Calculated properties

compound	system	functional	remark	energy of adsorption (negative = exothermic) [eV]	ΔΔE_ads vs. clean surface (positive = weaker binding) [eV]
CO adsorbed on Al-terminated RuAl(100) precovered with 5.6 C per nm²	1.07 nm² cell	rev-vdW-DF2	this method missed its lab check on clean surfaces; the surface itself rearranges	-1.08	-0.23